diamond cubic Si, pair made of substitutional Ga and substitutional Se (Ga_Si–Se_Si), charge 0, spin 1/2, about C3v symmetry, nucleus: Ga with 3 Si at 2.38 Å and 1 Se at 2.63 Å, part of the defect, 4.11 Å from the atom with the most spin
functional: HSE
remark: probably depends on the cell's size; the isotropic part lacks core polarization
⁶⁹Ga principal hyperfine coupling constant (smallest in magnitude): 1.39 MHz
intermediate-magnitude principal value of the ⁶⁹Ga hyperfine tensor: 1.39 MHz
largest-magnitude principal value of the ⁶⁹Ga hyperfine tensor: 18.9 MHz

zincblende GaAs (F-43m), pair made of Be incorporated on the Ga sublattice and O incorporated on the As sublattice (Be_Ga–O_As), charge -1, spin 1/2, about Cs symmetry, nucleus: Ga with 3 As at 2.46 Å, with the most spin
functional: HSE
remark: this charge is never the stable one; the isotropic part lacks core polarization
⁶⁹Ga principal hyperfine coupling constant (smallest in magnitude): 1761 MHz
intermediate-magnitude principal value of the ⁶⁹Ga hyperfine tensor: 1762 MHz
largest-magnitude principal value of the ⁶⁹Ga hyperfine tensor: 1998 MHz